First-principles data

## Gd1 Pd1 Pt2 (space group P4/mmm)
DFT (r2SCAN) results
energy change ΔE on giving off solid Gd: 3.43 eV atom⁻¹

## Nb5Si3B (space group P63/mcm)
DFT (PBE) results
theoretical density: 6.93 g/cm^3
ΔE vs. competing phases: -19 meV per atom
energy of cohesion: 6.81 eV atom⁻¹
DOS(E<sub>F</sub>): 0.50 per eV per atom